Calculated properties

Compound  Space group  System  Theory  Remark  Result
SrCo₂GeN(100) surface  Cmcm  3.9 Å film  GGA-PBEsol  -  density of states within about 0.2 eV of the Fermi level 0.931 states/eV per atom
Ni₂B(001) surface  Pnma  12.5 Å film  HSE  -  density of states within about 0.2 eV of the Fermi level 0.377 states/eV per atom
ScPtIn₂(001) surface  Cmcm  15.1 Å film  r2SCAN+SOC  -  density of states within about 0.2 eV of the Fermi level 0.468 states/eV per atom
BaAuSn₃(100) surface  I4mm  5.0 Å film  r2SCAN+SOC  -  density of states within about 0.2 eV of the Fermi level 0.648 states/eV per atom
VPd(110) surface  P4/mmm  3.8 Å film  GGA-PBEsol  -  density of states within about 0.2 eV of the Fermi level 1.441 states/eV per atom
Mg₃RhCu₂  -  film with its surfaces parallel to the (110) planes, about 9 Å thick, with In for the outermost Mg  r²SCAN  doubtful  density of states within about 0.2 eV of the Fermi level 0.363 states/eV per atom
Ta₃Al₂(100) surface  P4/mbm  17.3 Å film  GGA-PBEsol  -  density of states within about 0.2 eV of the Fermi level 0.539 states/eV per atom
PdPS  P213  (001) surface, 8.7 Å film  DFT-LDA  -  density of states within about 0.2 eV of the Fermi level 0.432 states/eV per atom
Ag₃CuAl₂  -  film with its surfaces parallel to the (110) planes, about 9 Å thick (on the ordered crystal's own axes), with Pt for the outermost Ag  BEEF-vdW  doubtful  density of states within about 0.2 eV of the Fermi level 0.278 states/eV per atom
HfRuPtSi₂  I4̄m2  -  OFR2  -  density of states within about 0.2 eV of the Fermi level 0.360 states/eV per atom
NbVS₅  P2₁/m  isolated sheet, 1 layer  rVV10  -  density of states within about 0.2 eV of the Fermi level 0.416 states/eV per atom
Ba₂LuWO₆  Fm3̄m  -  r²SCAN  -  density of states within about 0.2 eV of the Fermi level 0.305 states/eV per atom
Y₂ScZn(110) surface  P4mm  7.3 Å film  GGA-PBEsol  -  density of states within about 0.2 eV of the Fermi level 1.645 states/eV per atom
Nb₃Se₄(0001) surface  P6₃/m  8.6 Å film  MS0  -  density of states within about 0.2 eV of the Fermi level 0.768 states/eV per atom
TiTaNbMo₆  Fmm2  -  HSE  -  density of states within about 0.2 eV of the Fermi level 0.565 states/eV per atom
W₂ReS₅Se  Cm  isolated sheet, 1 layer  DFT-LDA  -  density of states within about 0.2 eV of the Fermi level 0.476 states/eV per atom
Au₂Ag(100) surface  Cmcm  8.2 Å film  GGA-PBEsol  -  density of states within about 0.2 eV of the Fermi level 0.300 states/eV per atom
SrPdSb  -  film with its surfaces parallel to the (112̄0) planes, about 9 Å thick (on the ordered crystal's own axes), with Bi for the outermost Sb  HSE  doubtful  density of states within about 0.2 eV of the Fermi level 0.526 states/eV per atom
Mo₆Ni₇(101̄1) surface  R3̄m  4.0 Å film  GGA-PBEsol  -  density of states within about 0.2 eV of the Fermi level 1.220 states/eV per atom
Sc₆AsS₅(010) surface  C2/m  11.0 Å film  r²SCAN  -  density of states within about 0.2 eV of the Fermi level 0.457 states/eV per atom
Ni₂CuIn(100) surface  I4/mmm  7.7 Å film  GGA-PBEsol  -  density of states within about 0.2 eV of the Fermi level 0.600 states/eV per atom
bct Sn(101) surface  I4/mmm  15.4 Å film  HSE  -  density of states within about 0.2 eV of the Fermi level 0.538 states/eV per atom
ZrNi₂Si  P6₃/mmc  -  GGA-PBEsol  -  density of states within about 0.2 eV of the Fermi level 0.687 states/eV per atom; shear modulus (Hill average) 93.94 GPa; Young's modulus (Hill average) 241.9 GPa; elastic constant C11 331.6 GPa; elastic constant C12 149.5 GPa; elastic constant C13 113.3 GPa
Sr₅Si₄  -  film with its surfaces parallel to the (010) planes, about 7 Å thick  GGA-PBEsol  -  density of states within about 0.2 eV of the Fermi level 0.646 states/eV per atom
BaPtGa  P4/nmm  -  rev-vdW-DF2  -  density of states within about 0.2 eV of the Fermi level 0.727 states/eV per atom
Ba4Au3  -  (10-11) film, about 9 Å thick  TM  -  density of states within about 0.2 eV of the Fermi level 0.997 states/eV per atom
SnMoSe₃Te  Pm  isolated sheet, 2 layers  rev-vdW-DF2  -  density of states within about 0.2 eV of the Fermi level 0.442 states/eV per atom
Ru₂RhPt(110) surface  P4mm  3.8 Å film  WC  -  density of states within about 0.2 eV of the Fermi level 1.587 states/eV per atom
Pt₄ZnAl₃(100) surface  I4/mmm  6.0 Å film  HSE  -  density of states within about 0.2 eV of the Fermi level 0.290 states/eV per atom
SrMnSi  -  film with its surfaces parallel to the (100) planes, about 10 Å thick (on the ordered crystal's own axes), with Ca for the outermost Sr  r²SCAN  -  density of states within about 0.2 eV of the Fermi level 0.472 states/eV per atom; spin polarisation near the Fermi level -11.43 %; largest spin moment on one atom 2.932 μB
Hf₂Zr₃Rh₃(010) surface  Immm  11.7 Å film  r²SCAN  -  density of states within about 0.2 eV of the Fermi level 0.809 states/eV per atom
ordered Sn₁.₅Ge₂.₅C(010) surface  Imm2  7.7 Å film  HSE  -  density of states within about 0.2 eV of the Fermi level 0.241 states/eV per atom